Simulation summary

Within r²SCAN, WMn4Al3 in P4/mmm is found to have an average interband contribution to Im(ε) in the 800–2500 nm range of 30. The 121Sb Mössbauer spectrum of CdBiSb in P1 was studied in r2SCAN+rVV10, where its average isomer shift relative to InSb equals -1.98 mm/s. Within r²SCAN, Sr3Mg2In9 in Immm is found to have a calculated band gap of 0.00 eV. Ti6InSi in P-6m2 was studied in r²SCAN, where its Si 3p orbital occupancy per atom equals 3.3 and its occupied Si 3p band center relative to the Fermi level equals -3.20 eV. Within r2SCAN+rVV10 shifted to the HSE06 gap, Fr2KYI6 in Fm-3m is found to have a n∞ of 1.84, an electronic part of the relative permittivity (εel) of 3.40, a real part of the complex refractive index at 589 nm of 1.90, an Abbe number Vd of 21, a direct optical absorption onset E_onset at 1 μm⁻¹ of 4.52 eV and a calculated excess of the optical onset over the energy gap of 0.21 eV. Ca2Au3Ga in Pmm2 was studied in r²SCAN, where its D(EF) equals 0.52 per eV per atom. Within r²SCAN, Ir2PdAl3 in P4/mmm is found to have an absorption cross section per particle volume (C_abs/V) for a small sphere immersed in water, 400 to 700 nm of 20 μm²/μm³ and an absorption cross section per particle volume (C_abs/V) for a small sphere immersed in water, 700 to 1350 nm of 6.6 μm²/μm³. V2Rh3In in P4/mmm was studied in r²SCAN, where its B0 equals 204 GPa. Within r2SCAN+rVV10 shifted to the HSE06 gap, C16H10AgClN4O6 in P-1 is found to have a n∞ of 1.84, an electronic part of the relative permittivity (εel) of 3.39, a real part of the complex refractive index at 589 nm of 1.92, a birefringence in the long-wavelength limit of 0.584, a birefringence Δn at 589 nm of 0.705 and an Abbe number Vd of 13. Within r2SCAN+rVV10, Ag4IBrCl2 in I-4 is found to have a hull distance of 71 meV per atom, a cohesive energy of the solid of 2.72 eV atom⁻¹, a crystal density of 5.10 g cm⁻³ and an energy of formation including the spin-orbit interaction of -0.434 eV atom⁻¹. CaAuIn in Pnma was studied in r²SCAN, where its absorption cross section per particle volume (C_abs/V) for a small sphere immersed in water, 400 to 700 nm equals 18 μm²/μm³ and its absorption cross section per particle volume (C_abs/V) for a small sphere immersed in water, 700 to 1350 nm equals 6.1 μm²/μm³. Within r²SCAN, La3Ru4P4 in Immm is found to have a La 5d orbital occupancy per atom of 2.1, an occupied La 5d band center relative to the Fermi level of -2.79 eV, a La 4f orbital occupancy per atom of 0.2, an occupied La 4f band center relative to the Fermi level of -1.73 eV, a Ru 4d orbital occupancy per atom of 7.5 and an occupied Ru 4d band center relative to the Fermi level of -2.36 eV. Ce3Th3O11 in Pm was studied in r2SCAN+U, where its distance between the nearest cerium and oxygen atoms equals 2.26 Å and its distance between the nearest thorium and oxygen atoms equals 2.37 Å. C7H8N6O2S in P-1 was studied in r2SCAN + SOC, where its electronic band gap at the r2SCAN+SOC level equals 1.99 eV. Within r²SCAN, Ba7Sr5 in C2/m is found to have an average volume per atom of 60.7 Å3/atom. Within r2SCAN+U, Li4Y3VO8 in C2 is found to have a mh* along a of 21 mₑ, a hole effective mass along the b axis of 24 mₑ and a hole effective mass along the c axis of 41 mₑ.